Computed values

When Tl2CuCdF6 [No. 139] is calculated with r2SCAN, the electron density of states mass is 29 m_e, the effective density of conduction states at 300 K is 3.9e+21 per cm³, the distance to the next conduction band of its spin is 1.85 eV, the hole mass is 3.4 m_e, the hole density of states mass is 3.6 m_e and the effective density of valence states at 300 K is 1.7e+20 per cm³.
We ran r2SCAN+rVV10 on C10H6Br2O2S3 [No. 2] and found that its electron density of states mass is 6.3 m_e, its effective density of conduction states at 300 K is 4e+20 per cm³, its distance to the next conduction band is 0.02 eV, its hole mass is 9.6 m_e, its hole density of states mass is 7.1 m_e and its effective density of valence states at 300 K is 4.7e+20 per cm³.
We ran r2SCAN on MgBe2TeO6 [No. 15] and found that its electron density of states mass is 0.52 m_e, its effective density of conduction states at 300 K is 9.4e+18 per cm³, its distance to the next conduction band is 1.08 eV, its hole mass is 3.3 m_e, its hole density of states mass is 4.5 m_e and its effective density of valence states at 300 K is 2.4e+20 per cm³.
We ran r2SCAN on Ca2ThNpN4 [No. 10] and found that its electron density of states mass is 0.68 m_e, its effective density of conduction states at 300 K is 1.4e+19 per cm³, its distance to the next conduction band of its spin is 0.00 eV, its hole mass is 0.81 m_e, its hole density of states mass is 1.4 m_e and its effective density of valence states at 300 K is 4.1e+19 per cm³.
When LaTiSbO6 [P312] is calculated with r2SCAN, the electron density of states mass is 1.3 m_e, the effective density of conduction states at 300 K is 3.6e+19 per cm³, the distance to the next conduction band is 0.67 eV, the hole mass is 7.7 m_e, the hole density of states mass is 22 m_e and the effective density of valence states at 300 K is 2.7e+21 per cm³.
When C13H12ClCuN9S [No. 36] is calculated with r2SCAN+rVV10, the electron density of states mass is 18 m_e, the effective density of conduction states at 300 K is 2e+21 per cm³, the distance to the next conduction band of its spin is 0.00 eV, the distance to the conduction bottom of the other spin is 1.48 eV, the hole mass is 12 m_e and the hole density of states mass is 7.1 m_e.
We ran r2SCAN+U on MnOF [R-3m] and found that its electron density of states mass is 2.0 m_e, its effective density of conduction states at 300 K is 7e+19 per cm³, its distance to the next conduction band of its spin is 2.99 eV, its hole mass is 2.2 m_e, its hole density of states mass is 5.1 m_e and its effective density of valence states at 300 K is 2.9e+20 per cm³.
When Ba4PdTi2O10 [No. 64] is calculated with r2SCAN, the electron density of states mass is 4.3 m_e, the effective density of conduction states at 300 K is 2.2e+20 per cm³, the distance to the next conduction band is 0.00 eV, the hole mass is 3.2 m_e, the hole density of states mass is 3.9 m_e and the effective density of valence states at 300 K is 2e+20 per cm³.
When Sr3CaMn2O5S2 [I-4m2] is calculated with r2SCAN, the electron density of states mass is 1.9 m_e, the effective density of conduction states at 300 K is 6.5e+19 per cm³, the distance to the next conduction band of its spin is 0.01 eV, the hole mass is 15 m_e, the hole density of states mass is 14 m_e and the effective density of valence states at 300 K is 1.4e+21 per cm³.
When Rb(NH3)2Br [No. 15] is calculated with r2SCAN+rVV10, the electron density of states mass is 0.41 m_e, the effective density of conduction states at 300 K is 6.5e+18 per cm³, the distance to the next conduction band is 1.46 eV, the hole mass is 3.6 m_e, the hole density of states mass is 4.4 m_e and the effective density of valence states at 300 K is 2.3e+20 per cm³.
We ran r2SCAN on BaAlF5 [P212121] and found that its electron density of states mass is 0.50 m_e, its effective density of conduction states at 300 K is 8.9e+18 per cm³, its distance to the next conduction band is 0.64 eV, its hole mass is 15 m_e, its hole density of states mass is 12 m_e and its effective density of valence states at 300 K is 9.9e+20 per cm³.
When CsCoHP3O10 [No. 5] is calculated with r2SCAN+U, the electron density of states mass is 17 m_e, the effective density of conduction states at 300 K is 1.7e+21 per cm³, the distance to the next conduction band of its spin is 0.17 eV, the hole mass is 3.9 m_e, the hole density of states mass is 6.4 m_e and the effective density of valence states at 300 K is 4e+20 per cm³.
When AgVWO6 [No. 163] is calculated with r2SCAN, the electron density of states mass is 5.1 m_e, the effective density of conduction states at 300 K is 2.9e+20 per cm³, the distance to the next conduction band is 0.00 eV, the hole mass is 0.93 m_e, the hole density of states mass is 2.2 m_e and the effective density of valence states at 300 K is 8.4e+19 per cm³.
We ran r2SCAN+U+rVV10 on Cs2LiMnCl6 [No. 12] and found that its electron density of states mass is 4.5 m_e, its effective density of conduction states at 300 K is 2.4e+20 per cm³, its distance to the conduction bottom of the other spin is 2.63 eV, its hole mass is 3.4 m_e, its hole density of states mass is 3.8 m_e and its effective density of valence states at 300 K is 1.8e+20 per cm³.
When K2In3GaBr6 [C2/m] is calculated with r2SCAN+rVV10, the electron density of states mass is 0.84 m_e, the effective density of conduction states at 300 K is 1.9e+19 per cm³, the distance to the next conduction band is 0.46 eV, the hole mass is 0.57 m_e, the hole density of states mass is 1.6 m_e and the effective density of valence states at 300 K is 5e+19 per cm³.
We ran r2SCAN+rVV10 on K2C6O4Br2·2H2O [P21/c] and found that its electron density of states mass is 16 m_e, its effective density of conduction states at 300 K is 1.5e+21 per cm³, its distance to the next conduction band is 0.00 eV, its hole mass is 3.5 m_e, its hole density of states mass is 9.5 m_e and its effective density of valence states at 300 K is 7.4e+20 per cm³.
We ran r2SCAN on Sr4(CN2)N2 [No. 62] and found that its electron density of states mass is 0.47 m_e, its effective density of conduction states at 300 K is 8.1e+18 per cm³, its distance to the next conduction band is 0.33 eV, its hole mass is 5.4 m_e, its hole density of states mass is 8.5 m_e and its effective density of valence states at 300 K is 6.2e+20 per cm³.
When MnAl2Cl8 [No. 15] is calculated with r2SCAN+U+rVV10, the electron density of states mass is 21 m_e, the effective density of conduction states at 300 K is 2.4e+21 per cm³, the distance to the next conduction band of its spin is 0.02 eV, the hole mass is 16 m_e, the hole density of states mass is 7.8 m_e and the effective density of valence states at 300 K is 5.5e+20 per cm³.
When Rb4Mg3Br10 [I4/mmm] is calculated with r2SCAN+rVV10, the electron density of states mass is 0.48 m_e, the effective density of conduction states at 300 K is 8.4e+18 per cm³, the distance to the next conduction band is 0.53 eV, the hole mass is 2.8 m_e, the hole density of states mass is 4.3 m_e and the effective density of valence states at 300 K is 2.3e+20 per cm³.
When KMnHP3O10 [No. 2] is calculated with r2SCAN+U, the electron density of states mass is 5.4 m_e, the effective density of conduction states at 300 K is 3.1e+20 per cm³, the distance to the next conduction band of its spin is 0.17 eV, the distance to the conduction bottom of the other spin is 2.17 eV, the hole mass is 4.9 m_e and the hole density of states mass is 5.2 m_e.
We ran r2SCAN+rVV10 on ordered CdTe0.75S0.25 [No. 25] and found that its electron density of states mass is 0.11 m_e, its effective density of conduction states at 300 K is 8.6e+17 per cm³, its distance to the next conduction band is 1.72 eV, its hole mass is 0.45 m_e, its hole density of states mass is 1.4 m_e and its effective density of valence states at 300 K is 4.1e+19 per cm³.
We ran r2SCAN on YScS3 [No. 62] and found that its electron density of states mass is 0.47 m_e, its effective density of conduction states at 300 K is 8.1e+18 per cm³, its distance to the next conduction band is 0.55 eV, its hole mass is 0.61 m_e, its hole density of states mass is 0.60 m_e and its effective density of valence states at 300 K is 1.2e+19 per cm³.
We ran r2SCAN on Y4N2Te2S [No. 12] and found that its electron density of states mass is 1.6 m_e, its effective density of conduction states at 300 K is 5e+19 per cm³, its distance to the next conduction band is 1.48 eV, its hole mass is 0.42 m_e, its hole density of states mass is 0.68 m_e and its effective density of valence states at 300 K is 1.4e+19 per cm³.
We ran r2SCAN+rVV10 on RbKCuBr4 [P21/m] and found that its electron density of states mass is 5.5 m_e, its effective density of conduction states at 300 K is 3.2e+20 per cm³, its distance to the next conduction band of its spin is 0.00 eV, its hole mass is 19 m_e, its hole density of states mass is 13 m_e and its effective density of valence states at 300 K is 1.1e+21 per cm³.
When LaAgTe2 [No. 14] is calculated with r2SCAN+rVV10, the electron density of states mass is 2.5 m_e, the effective density of conduction states at 300 K is 1e+20 per cm³, the distance to the next conduction band is 0.00 eV, the hole mass is 0.72 m_e, the hole density of states mass is 1.3 m_e and the effective density of valence states at 300 K is 3.9e+19 per cm³.
We ran r2SCAN+U on In2GaVO6 [No. 146] and found that its electron density of states mass is 0.33 m_e, its effective density of conduction states at 300 K is 4.8e+18 per cm³, its distance to the next conduction band of its spin is 0.40 eV, its hole mass is 5.7 m_e, its hole density of states mass is 6.6 m_e and its effective density of valence states at 300 K is 4.3e+20 per cm³.
When AgAlP2S6 [Fdd2] is calculated with r2SCAN, the electron density of states mass is 1.4 m_e, the effective density of conduction states at 300 K is 4.2e+19 per cm³, the distance to the next conduction band is 0.65 eV, the hole mass is 3.2 m_e, the hole density of states mass is 5.4 m_e and the effective density of valence states at 300 K is 3.1e+20 per cm³.
We ran r2SCAN+rVV10 on Ba5Al2As6 [Pbam] and found that its electron density of states mass is 0.74 m_e, its effective density of conduction states at 300 K is 1.6e+19 per cm³, its distance to the next conduction band is 0.00 eV, its hole mass is 0.73 m_e, its hole density of states mass is 1.9 m_e and its effective density of valence states at 300 K is 6.7e+19 per cm³.
When ordered K1.5Na0.5BeH4 [No. 164] is calculated with r2SCAN, the electron density of states mass is 0.93 m_e, the effective density of conduction states at 300 K is 2.3e+19 per cm³, the distance to the next conduction band is 0.75 eV, the hole mass is 1.9 m_e, the hole density of states mass is 2.3 m_e and the effective density of valence states at 300 K is 8.7e+19 per cm³.
We ran r2SCAN+rVV10 on C7H18N2 [No. 36] and found that its electron density of states mass is 6.0 m_e, its effective density of conduction states at 300 K is 3.7e+20 per cm³, its distance to the next conduction band is 0.00 eV, its hole mass is 2.6 m_e, its hole density of states mass is 4.0 m_e and its effective density of valence states at 300 K is 2e+20 per cm³.
When Rb2TlCd2Br7 [No. 139] is calculated with r2SCAN+rVV10, the electron density of states mass is 0.47 m_e, the effective density of conduction states at 300 K is 8e+18 per cm³, the distance to the next conduction band is 1.35 eV, the hole mass is 3.1 m_e, the hole density of states mass is 8.6 m_e and the effective density of valence states at 300 K is 6.3e+20 per cm³.
We ran r2SCAN+rVV10 on Cs2OsO2Br4 [No. 139] and found that its electron density of states mass is 2.6 m_e, its effective density of conduction states at 300 K is 1e+20 per cm³, its distance to the next conduction band is 0.05 eV, its hole mass is 2.5 m_e, its hole density of states mass is 5.3 m_e and its effective density of valence states at 300 K is 3e+20 per cm³.